Simulation summary

## Cu-Zn-Ga compound CuZn$_{3}$Ga [Cmcm]
r2SCAN results
states at the Fermi level per eV per atom of its element (Cu 3d): 0.054
states at the Fermi level per eV per atom of its element (Zn 3d): 0.008
states at the Fermi level per eV per atom of its element (Ga 4s): 0.067
states at the Fermi level per eV per atom of its element (Ga 4p): 0.27

## rubidium plutonium tin telluride (Rb$_{4}$Pu$_{3}$SnTe$_{8}$) [R$\bar{3}$m]
r2SCAN+rVV10 results
states at the Fermi level per eV per atom of its element (Pu 6d): 0.12
states at the Fermi level per eV per atom of its element (Pu 5f): 3.10
states at the Fermi level per eV per atom of its element (Sn 5s): 0.33
states at the Fermi level per eV per atom of its element (Sn 5p): 0.012
states at the Fermi level per eV per atom of its element (Te 5s): 0.003
states at the Fermi level per eV per atom of its element (Te 5p): 0.18

## Ca-Tl compound Ca$_{3}$Tl [Fm$\bar{3}$m]
r2SCAN results
states at the Fermi level per eV per atom of its element (Ca 3d): 0.70
states at the Fermi level per eV per atom of its element (Tl 6s): 0.008
states at the Fermi level per eV per atom of its element (Tl 6p): 0.29

## antiperovskite Sc3InB [Pm-3m]
r2SCAN results
states at the Fermi level per eV per atom of its element (Sc 3d): 0.90
states at the Fermi level per eV per atom of its element (In 5s): 0.004
states at the Fermi level per eV per atom of its element (In 5p): 0.92
states at the Fermi level per eV per atom of its element (B 2p): 0.47

## La-Sc-Ga compound LaSc$_{2}$Ga$_{3}$ [P4/mmm]
r2SCAN results
states at the Fermi level per eV per atom of its element (La 5d): 0.56
states at the Fermi level per eV per atom of its element (La 4f): 0.12
states at the Fermi level per eV per atom of its element (Sc 3d): 0.49
states at the Fermi level per eV per atom of its element (Ga 4s): 0.039
states at the Fermi level per eV per atom of its element (Ga 4p): 0.23

## A-site-ordered perovskite Cr$_{4}$Cu$_{3}$BiO$_{12}$
r2SCAN+U results
states at the Fermi level per eV per atom of its element (Bi 6s): 0.001
states at the Fermi level per eV per atom of its element (Bi 6p): 0.099
states at the Fermi level per eV per atom of its element (Cu 3d): 0.009
states at the Fermi level per eV per atom of its element (Cr 3d): 0.53
states at the Fermi level per eV per atom of its element (O 2p): 0.14

## Y4IrIn [F-43m]
r2SCAN results
states at the Fermi level per eV per atom of its element (Y 4d): 0.61
states at the Fermi level per eV per atom of its element (Ir 5d): 0.11
states at the Fermi level per eV per atom of its element (In 5s): 0.007
states at the Fermi level per eV per atom of its element (In 5p): 0.27

## Mg-In-Sn compound Mg$_{2}$In$_{2}$Sn [C2/c]
r2SCAN results
states at the Fermi level per eV per atom of its element (In 5s): 0.11
states at the Fermi level per eV per atom of its element (In 5p): 0.47
states at the Fermi level per eV per atom of its element (Sn 5s): 0.079
states at the Fermi level per eV per atom of its element (Sn 5p): 0.36

## V-Fe-Pt compound VFePt$_{6}$ [P4/mmm]
r2SCAN results
states at the Fermi level per eV per atom of its element (V 3d): 0.95
states at the Fermi level per eV per atom of its element (Fe 3d): 0.58
states at the Fermi level per eV per atom of its element (Pt 5d): 0.64

## Pd5PtIn6 [Cmmm]
r2SCAN results
states at the Fermi level per eV per atom of its element (Pd 4d): 0.18
states at the Fermi level per eV per atom of its element (Pt 5d): 0.24
states at the Fermi level per eV per atom of its element (In 5s): 0.074
states at the Fermi level per eV per atom of its element (In 5p): 0.26

## Ba-Ca-Ag compound Ba$_{3}$Ca$_{3}$Ag$_{4}$ [Amm2]
r2SCAN results
states at the Fermi level per eV per atom of its element (Ba 5d): 1.03
states at the Fermi level per eV per atom of its element (Ca 3d): 0.61
states at the Fermi level per eV per atom of its element (Ag 4d): 0.029

## Au-In-Sn compound Au$_{9}$InSn$_{2}$ [P$\bar{1}$]
r2SCAN results
states at the Fermi level per eV per atom of its element (Au 5d): 0.081
states at the Fermi level per eV per atom of its element (In 5s): 0.13
states at the Fermi level per eV per atom of its element (In 5p): 0.36
states at the Fermi level per eV per atom of its element (Sn 5s): 0.098
states at the Fermi level per eV per atom of its element (Sn 5p): 0.42

## La-Mg-Ga compound La$_{3}$MgGa$_{2}$ [P$\bar{3}$m1]
r2SCAN results
states at the Fermi level per eV per atom of its element (La 5d): 0.86
states at the Fermi level per eV per atom of its element (La 4f): 0.087
states at the Fermi level per eV per atom of its element (Ga 4s): 0.030
states at the Fermi level per eV per atom of its element (Ga 4p): 0.33

## lanthanum cerium nitride (La$_{2}$CeN$_{3}$) [C2/c]
r2SCAN results
states at the Fermi level per eV per atom of its element (La 5d): 0.32
states at the Fermi level per eV per atom of its element (La 4f): 0.035
states at the Fermi level per eV per atom of its element (Ce 5d): 0.18
states at the Fermi level per eV per atom of its element (Ce 4f): 2.41
states at the Fermi level per eV per atom of its element (N 2p): 0.036

## Hf-Ti-Zn compound HfTiZn [P4/mmm]
r2SCAN results
states at the Fermi level per eV per atom of its element (Hf 5d): 0.70
states at the Fermi level per eV per atom of its element (Ti 3d): 1.20
states at the Fermi level per eV per atom of its element (Zn 3d): 0.017

## Ag-Al-Sn compound Ag$_{15}$Al$_{4}$Sn [P4/mmm]
r2SCAN results
states at the Fermi level per eV per atom of its element (Ag 4d): 0.051
states at the Fermi level per eV per atom of its element (Al 3p): 0.56
states at the Fermi level per eV per atom of its element (Sn 5s): 0.10
states at the Fermi level per eV per atom of its element (Sn 5p): 0.61